Calculations on B₆ReTb₂ (Pbam, orthorhombic) with r2SCAN yield an interband ε2 (3 eV) of 14 and an interband ε2 (5 eV) of 10.
Calculations on H₁₆N₄O₇P₂ (C2/c, monoclinic) with r²SCAN+rVV10 yield a calculated least direct gap of 5.32 eV.